Simulation summary

* pristine wurtzite ZnO(101̄0), surface Zn atom (bonded to 3 O, and to O of the adsorbate; level with the adsorbate-free surface's top heavy atom) beside intact adsorbed EtOH, coverage 0.75 per nm²: r2SCAN on r2SCAN+rVV10 geometries Zn Bader charge (ground state) 1.29 e, atoms-in-molecules (AIM) charge on Zn with the core vacancy present and its charge counted 1.88 e
* β-silicon nitride (space group P6₃/m, hexagonal), Rh dopant on a Si site (Rh_Si), charge 0, spin 1/2, about Cs symmetry, nucleus: Si with 4 N at 1.69 to 1.74 Å, 3.13 Å from the atom with the most spin, mean of 2 alike: DFT-HSE06 Voronoi atomic spin population ρ 0.010 electrons, s-orbital spin population in the atom's PAW sphere 0.002 electrons, local p-channel spin population (PAW-sphere projection) 0.003 electrons, d-orbital spin population in the atom's PAW sphere 0.004 electrons
* amorphous In-Zn-O with In:Zn = 1:5, O atom (of a hydroxyl; neighbours Zn at 1.96 Å (which has 4 O), Zn at 2.00 Å (4 O), Zn at 2.21 Å (5 O); H at 0.976 Å; 0.98 Å from the defect) at interstitial H (charge -1; as a hydroxyl; nearest metals Zn at 2.3 Å, Zn at 2.5 Å, Zn at 2.5 Å, Zn at 2.5 Å and In at 2.8 Å): HSE06 ΔSCF on r2SCAN geometries (remark: a learned potential made the glass; it may ionize in a larger cell; metals trap two of the electrons, and in HSE06 such forms are almost never as stable as charge +1; includes a lasting rearrangement of the glass; without the cell's charged background, about 0.2 eV higher per unit of positive charge) ΔBE(O 1s) relative to the O mean in the defect-free film 1.40 eV
* Pt(111) with adsorbed Pt(PF₃): optB88-vdW//rev-vdW-DF2 (remark: the same calculation in rev-vdW-DF2 missed its lab check) formation energy referenced to solid Pt and gas-phase HF, PH₃ and H₂ -2.42 eV
* hydrogen interstitial (H_i) in amorphous In-Ga oxide with In:Ga = 3:1, 180-atom sample no. 4, Fermi level at the conduction band minimum, against ½H2: HISS (remark: a learned potential made the glass; not checked against measurements; corrected for the glass's own relaxation) formation energy at the most stable site in charge state +1 -0.96 eV
* Cr on 1L 1T-PtS₂ (one adsorbed atom): rev-vdW-DF2 (remark: the same calculation in r2SCAN+rVV10 missed its lab check on barriers; a closer site of lower spin may have been missed) ΔE_hop, easy direction 0.219 eV
* aqueous [Ir(C2H3N3)(OH)(H2O)4]²⁺, octahedral, singlet, ligand bound by 1 ring N, protonated at ring N; ligand, in any protonation state: 1,2,4-triazole: ωB97M-V/SMD//B3LYP-D4 with 12 explicit outer waters combined IAO charge of all outer-sphere H2O molecules 0.51 e
* corundum (aluminum oxide), W dopant on an Al site (W_Al), net spin 1 μB at charge -2 and 0 μB at charge -3: DD-r2SCAN + one-dimensional multiphonon theory with HSE06 coupling (remark: one charge is never the lowest (negative U); one vibration describes it poorly; a lower state was found; depends on where the coupling is taken; such values missed their lab check badly, and real capture can be far faster) electron capture cross section by direct multiphonon emission at 300 K for the defect in charge state -2 4.8e-19 cm²
* the reaction N2H4* → 2 NH2* on Ru(10-15) precovered with 1.2 dmpd per nm², 1.69 nm² cell, dmpd: 2,4-dimethylpentadienyl: r2SCAN+rVV10//rev-vdW-DF2 (remark: not checked against measurements) energy change of the surface reaction, each species adsorbed on its own -2.59 eV
* the gas-phase abstraction Rh(MeCp)(chd) + NH2 → Rh(cyclo[C(CH2)CHCHCHCH])(chd) + NH3, chd: 1,3-cyclohexadiene: ωB97M-V//ωB97X-D3(BJ) (remark: this method missed its lab check on activation energies) H(TS) − H(separated reactants) at 298 K on the doublet (S = 1/2) surface 24.4 kJ mol⁻¹
* Fe-doped wurtzite GaN with Fe on 16.7% of cation sites, stress-free, one quasi-random Ga40Fe8N48 cell, single domain: DFT-r2SCAN (remark: not checked against measurements; an electronic state is unsure) piezoelectric stress coefficient e33 0.72 C m⁻², piezoelectric stress coefficient e31 -0.38 C m⁻², piezoelectric stress coefficient e15 -0.23 C m⁻², e31,f -0.59 C m⁻²
* β-ZrF4(100) with one added ZrF4 unit, reaction Zr* + 4 F* + 2 HI(g) → ZrF2I2(g) + 2 HF(g) at the added Zr atom (originally bonded to 6 F), 1.54 nm² cell: RPBE//r2SCAN+rVV10 (remark: r2SCAN+rVV10 missed its lab check on which materials etch) overall reaction energy, normalized per atom removed 0.51 eV
* amorphous In-Zn-O with In:Zn = 1:2, O atom (of those within 4 Å) whose 1s level changes most at an O vacancy (charge +2): HSE06 ΔSCF on r2SCAN geometries (remark: not checked against measurements; a learned potential made the glass; without the cell's charged background, about 0.2 eV higher per unit of positive charge; some sites aren't minima in HSE06; some sites include a lasting rearrangement of the glass) O 1s XPS binding-energy shift from the element's average in the defect-free film (mean over the 5 sites 4-fold coordinated by Zn) 0.55 eV
* monoclinic HfO2 (space group P21/c), Ba on Hf's site next to interstitial Li, charge 0, spin 1/2, about C1 symmetry, nucleus: O with 3 Hf at 2.04 to 2.12 Å, 2.63 Å from the atom with the most spin: DFT-HSE06 (remark: this charge is never the stable one) ¹⁷O isotropic hyperfine coupling constant -7.26 MHz, anisotropic ¹⁷O hyperfine coupling constant b (A∥ = a + 2b) -4.72 MHz, electric quadrupole interaction constant eQV_zz/h of O-17 -0.72 MHz, η_EFG 0.62, Voronoi atomic spin population ρ 0.025 electrons, s-orbital spin population in the atom's PAW sphere 0.001 electrons
* tetragonal STO (space group I4/mcm, tetragonal), Ru dopant on a Ti site (Ru_Ti), charge 0, spin 1, about C1 symmetry, nucleus: Sr with 12 O at 2.65 to 2.87 Å, 3.39 Å from the atom with the most spin: DD-PBE0 on HSE06 geometries (remark: some of the distortion may be the host's own; the isotropic part lacks core polarization) isotropic hyperfine interaction constant A_iso for ⁸⁷Sr -0.44 MHz, dipolar hyperfine coupling constant T of ⁸⁷Sr (A∥ = a_iso + 2T) -0.12 MHz
* a Si vacancy near the interface of SiO2 on 4H-SiC(11-20), 3.8 Å into the 4H-SiC from interface 1, at a site bonded to 4 C: DFT-HSE06 (remark: one site in one model; one charge is only metastable; this method missed its lab check) Franck–Condon level for -3 → -4 above the valence band top of 4H-SiC 3.85 eV, lattice relaxation energy following the vertical -3 → -4 transition 0.44 eV, Franck–Condon level for -4 → -3 above the valence band top of 4H-SiC 3.03 eV, lattice relaxation energy following the vertical -4 → -3 transition 0.38 eV, ΔQ (-3/-4) 0.9 amu^½ Å
* clean GaN(101̄0) surface, ordered monolayer of the phosphonic acid C11H25O3P (R-PO(OH)2 → RPO3H* + H*, R = undecyl, H* on a surface anion): BEEF-vdW on rev-vdW-DF2 geometries (remark: not checked against measurements; a small difference, which magnifies errors; at one density or more, protons moved, so the layer isn't quite the equation's product) incremental reaction energy per added molecule (2.43 → 3.04 nm⁻², negative if exothermic) -5.8 eV, incremental reaction energy per added molecule (3.04 → 4.06 nm⁻², negative if exothermic) -2.1 eV
* α-cristobalite SiO₂(101) surface with 4.9 single silanol groups per nm², O atom (in C2H5OSb; bonded to C and Sb) of the adsorbed product of the step O-Sb(OEt)2* + H → O-Sb(OEt)* + EtOH (earlier: Sb(OEt)3 binds at O-H and loses OEt as EtOH), coverage 0.61 per nm²: r2SCAN+rVV10 (remark: the product may have lower forms) length of the O–C bond 1.43 Å, length of the O–Sb bond 1.96 Å, vertical distance above the highest heavy atom of the adsorbate-free surface 2.3 Å
* Al₂O₃/cation-terminated In₀.₅Ga₀.₅As(001), In atom (bonded to 1 O at 2.37 Å, 2 As at 2.77 to 2.79 Å and 1 Al at 2.79 Å; 1.4 Å from the defect's centre; 0.1 Å into the amorphous Al2O3 from the interface) at an O vacancy (charge 0; 0.8 Å into the amorphous Al2O3 from the interface) in a stack: r2SCAN ΔSCF on HSE06 geometries (remark: atoms' shifts narrowly missed their lab check; one small model of the interface; the alloy is an ordered stand-in; atoms move off their sites) In 3d core-level shift relative to the same atom in the defect-free structure -0.50 eV
* TaSi₂ (tantalum disilicide) (space group P6₂22, hexagonal), vacancy-assisted In migration, on Si's site, paired with a vacancy of Si: RPBE on r2SCAN geometries (remark: not checked against measurements; activation energies built on it missed their lab check) barrier to migration parallel to the (001) plane 0.92 eV, upper bound on the barrier to 3D long-range migration, Em 1.00 eV, highest saddle-point energy for solute jumps, relative to the most stable solute–vacancy pair 0.66 eV
* gaseous CoCl2(NCMe), name: (acetonitrile)dichlorocobalt: G0W0@ωB97X-D3(BJ)//ωB97X-D3(BJ) (remark: not checked against measurements) IE of occupied level 25, numbered from the top with degenerate levels merged 26.5 eV, IE of occupied level 26, numbered from the top with degenerate levels merged 30.7 eV
* a regular Si-N bond near the interface of Si3N4 on Si(001), 1.7 Å into the amorphous Si3N4 from interface 2, total charge 0, reaction: among the atoms of Si-N + H2, a step that breaks H-H and forms Si-H and N-H: DFT-r2SCAN (remark: one path at one site in one model; a more direct path may be much lower; not checked against measurements) Ea,fwd 2.43 eV, reverse barrier 1.14 eV
* the gas-phase dissociation Mn(NH2)(CO)3⁺ → Mn(NH2)(CO)2 + CO⁺: ωB97M-V//ωB97X-D3(BJ) (remark: not checked against measurements; unsure, as CCSD(T) disagrees; a ground state's spin is unsure) dissociation energy at 0 K 8.38 eV
* amorphous Ga-Zn oxide (Ga:Zn = 1:5), Zn atom (bonded to 4 O; 3.36 Å from the defect) at an O vacancy (charge 0; the missing O was bonded to 4 Zn; nearest metals Zn at 1.5 Å, Zn at 1.5 Å, Zn at 1.9 Å, Zn at 2.4 Å and Zn at 3.4 Å): HSE06 on r2SCAN geometries (remark: such values missed their lab check; a learned potential made the glass) ⁶⁷Zn NMR quadrupolar coupling parameter C_Q -16.4 MHz
* aq. reaction producing SiH₃(NH₂) + Si(NH₂)₂(OOH)(OSiH₃) from Si(NH₂)₂(OSiH₃)(NHSiH₃) + H₂O₂, undissociated molecules at 1 mol/L in pure water, no explicit solvent: ωB97M-V/SMD//B3LYP-D4 (remark: checked against only a few measurements) ΔrG(25 °C) -20.0 kJ mol⁻¹, electronic reaction energy -17.6 kJ mol⁻¹
* RhSi (rhodium silicide) (space group Pnma, orthorhombic), vacancy-assisted Pd migration, on Rh's site, paired with a vacancy of Rh, axes b < a < c: DFT-r2SCAN Bader atomic charge of palladium in the transition-state configuration -0.66 e, magnetic moment of Pd at the transition state 0 μB, transition-state relaxation volume 3.3 Å³, minimum Pd-Si distance at the transition state 2.41 Å, minimum Pd-Rh distance at the transition state 2.89 Å
* underdense amorphous InGaZnO₄ of density 4.75 g/cm³, Ga atom (neighbours O at 1.88, 1.90 and 1.92 Å; nearest metal Ga at 2.81 Å; 1.78 Å from the defect) with the most spin in its sphere at an O vacancy with two H 3.0 Å away (charge +1; as H2; the missing O was bonded to 1 Ga and 2 Zn; the metals nearest to the vacant site are Ga at 1.8 Å, Zn at 2.6 Å, Zn at 2.8 Å, In at 3.1 Å and Ga at 3.7 Å): HSE06 on r2SCAN geometries (remark: a learned potential made the glass; the structure isn't a minimum in HSE06; this form is never the stable one in HSE06) s-orbital spin population in the atom's PAW sphere 0.157 electrons, l = 1 projected spin population in the atom's PAW augmentation sphere 0.117 electrons, d-orbital spin population in the atom's PAW sphere 0.008 electrons
* fluorinated rutile GeO2(110), with 5.6 terminal F and 5.6 bridging F per nm², recoil ejection of Ge from the surface, kick along the outward normal to the Ge atom, which has 4 Ge-O and 2 Ge-F bonds to the surface and lies 1.96 Å below the highest atom, 1.07 nm² cell at 0 K: r2SCAN molecular dynamics (remark: not checked against measurements) estimated residual outward kinetic energy of GeF₂ after escape, for a recoil energy of 17.16 eV 1.15 eV, estimated residual outward kinetic energy of GeF₂ after escape, for a recoil energy of 18.29 eV 2.74 eV, estimated residual outward kinetic energy of GeF₂ after escape, for a recoil energy of 20.78 eV 3.24 eV, estimated residual outward kinetic energy of GeF₂ after escape, for a recoil energy of 22.95 eV 3.47 eV
* fluorite cerium dioxide, Er dopant on a Ce site (Er_Ce): DD-RSH-CAM d_min(Er–O), q = -1 2.39 Å, off-centre displacement of the Er atom at charge -1 0.00 Å
* aqueous oxidation of the Si-H bond of Si-H at a corner of a ten-atom cage cut from silicon and capped with H, as on a (111) face (a cluster model of silicon) by H2O2 with NH3, 3 further explicit waters, etchant at 1 mol/L, its parts already together, multistep oxidation: ωB97M-V/SMD//B3LYP-D4 (remark: this method missed its lab check; the change with temperature is unreliable; probably too high, as this functional overestimates saddles with a long O-O bond) Δ‡G at 80 °C (greatest increase from the reactants or any preceding local minimum) 128.3 kJ mol⁻¹, log10(k_Eyring/s⁻¹) per bond at 80 °C with 1 mol/L pre-associated etchant -6.1
* clean InP(110) slab, reaction As(CH3)3(g) → As(CH3)2* + CH3* (dissociative adsorption; As(CH3)2 goes to the P atom and CH3 to the In atom) at two bonded surface atoms (bare In and bare P), 1.47 nm² cell: r2SCAN+rVV10 (remark: so low a frequency is only rough) imaginary wavenumber of the transition state (lower limit) 184 cm⁻¹
* KNbO₃ with the perovskite structure, (110) film at -2% biaxial strain, space group Amm2: DFT (LDA) (remark: not checked against measurements) strain energy relative to the unstrained cell 47.6 meV per formula unit, average in-plane normal stress (positive in tension) -6.8 GPa